Formula & Symmetry & System & Theory & Computed smallest direct gap [eV] \\
\hline
trigonal BeZnTe₂ & P3m1, #156 & (0001)-plane biaxial strain: -2.25%, cell clamped out of plane & M05 & 3.639 \\
Sc3GaN4 & C2/m & - & PBEsol & 1.250 \\